Computed values

Crystal, System, Theory, Result
monoclinic HfO2, "(H(i)–W(Hf)) defect complex, charge +1, spin 1, about C1 symmetry, nucleus: Hf with 7 O at 2.04 to 2.25 Å, 3.36 Å from the atom with the most spin, the higher in isotropic coupling's size of 2 such", r2SCAN on HSE06 geometries, net spin on the atom (in its Voronoi cell) 0.007 electrons
hydroxylated (101) face of α-cristobalite (SiO2) bearing 4.9 Q³ silanols per nm², "etch step (*O)3SiF + Cl2(g) → (*O)2SiClF + *OCl (Cl2 breaking the Si-O back bond), 1.63 nm² cell", r2SCAN+rVV10, theoretical gap of the thin slab with its surface states (before the step) 6.68 eV; theoretical gap of the thin slab with its surface states (at the transition state) 0.94 eV; theoretical gap of the thin slab with its surface states (with the products adsorbed) 3.95 eV